r²SCAN gives an O atom (bonded to 2 Ga and 1 Zn; 3.41 Å from the defect) at an O vacancy holding one H (charge -1; as H on metal; the missing O was bonded to 3 In and 1 Zn; nearest metals Zn at 1.5 Å, Zn at 1.7 Å, Zn at 1.8 Å, Zn at 2.4 Å and Zn at 3.2 Å) in amorphous-phase InGaZnO4 (remark: such values missed their lab check; a learned potential made the glass; metals trap two of the electrons, and in HSE06 such forms are almost never as stable as charge +1; includes a lasting rearrangement of the glass) a C_Q(¹⁷O) of 3.61 MHz and a quadrupolar asymmetry of 0.84.